With LAK, we obtain for trigonal Mo3Ir2NiSi3 (P3m1) a calculated band gap of 0.00 eV. With GW (G₀W₀@r²SCAN), we obtain for tetragonal potassium metaniobate (sheared by +5.4% between the [110] and [001] axes) a calculated band gap of 3.54 eV.